Computed values

Al1 In2 N1 P2 (space group P3m1, no. 156); PET-MAD-S 1.6 (machine-learned potential); enthalpy of formation: -0.2 eV per atom
Cd3 S2 Se1 (space group P63mc, no. 186); r²SCAN+D3(BJ)-ATM; enthalpy of formation: -0.8 eV per atom
Ce3 P4 (space group R-3m, no. 166); DFT-PBEsol; enthalpy of formation: -1.1 eV per atom
ordered InAs0.4Sb0.6 (space group R3m, no. 160); PET-OMAD-S (machine-learned potential); enthalpy of formation: -0.1 eV per atom
As1 La2 Pt2 Sb1 (space group C2/m, no. 12); optB86b-vdW (remark: doubtful: it includes the strain energy of another functional's geometry); enthalpy of formation: -1.2 eV per atom
C2 Ta1 Ti1 (space group P4mm, no. 99); MS2 (remark: doubtful: it includes the strain energy of another functional's geometry); enthalpy of formation: -0.8 eV per atom
As4 B2 Ga1 In1 (space group Amm2, no. 38); mBEEF; enthalpy of formation: 0.0 eV per atom
Mg1 Na1 O2 Rb1 (space group C2/c, no. 15); DFT (r2SCAN); enthalpy of formation: -1.9 eV per atom
Al1 Ba1 Mg1 (space group I4/mmm, no. 139); r²SCAN+SOC; enthalpy of formation: -0.2 eV per atom
Bi1 I1 Mg1 S2 (space group C2/m, no. 12); DFT-PBEsol; enthalpy of formation: -0.9 eV per atom
zinc-blende TiN; DFT-PBEsol; enthalpy of formation: -1.6 eV per atom; vs measured: TiN (rock-salt (B1), Fm-3m): formation enthalpy = -338 kJ/mol (293 K)
Ba1 Cu2 Sb2 Sr1 (space group Imm2, no. 44); optB86b-vdW (remark: doubtful: it includes the strain energy of another functional's geometry); enthalpy of formation: -0.7 eV per atom
Bi2 Ir1 Li1 O6 (space group R3, no. 146); DFT (LDA); enthalpy of formation: -1.5 eV per atom
Pb3 S1 Se1 Sn1 Te2 (space group Pm, no. 6); PET-OMat-S (machine-learned potential); enthalpy of formation: -0.4 eV per atom
ordered ZrTe0.75Se0.25 (space group C2, no. 5); SG4; enthalpy of formation: -1.1 eV per atom
Zr3Ru3Ir3Al2In (space group Imm2); SCAN (remark: doubtful: it includes the strain energy of another functional's geometry); enthalpy of formation: -0.9 eV per atom
Au6 Li1 Pd1 (space group I4/mmm, no. 139); DFT (r2SCAN); enthalpy of formation: -0.2 eV per atom
Ca3 In2 Sn1 (space group Cmmm, no. 65); PET-MAD-S 1.6 (machine-learned potential); enthalpy of formation: -0.6 eV per atom
Pd5 Pt1 Sn2 (space group I4/mmm, no. 139); SevenNet-0 (machine-learned potential); enthalpy of formation: -0.5 eV per atom
Cl6 Hg2 Mg1 (space group C2/m, no. 12); PET-MAD-S 1.6+D3(BJ) (machine-learned potential); enthalpy of formation: -1.3 eV per atom
Al3 As1 In1 Sb3 (space group P3m1, no. 156); DFT (r2SCAN); enthalpy of formation: -0.3 eV per atom
Ag1 Al3 As2 Se2 (space group P-4m2, no. 115); r²SCAN+D3(BJ)-ATM; enthalpy of formation: -0.6 eV per atom
Ge2 Si4 Ti2 V1 (space group C222, no. 21); optPBE-vdW; enthalpy of formation: -0.3 eV per atom
BaO4Br2 (space group Ccce); SOGGA (remark: doubtful: it includes the strain energy of another functional's geometry); enthalpy of formation: -0.9 eV per atom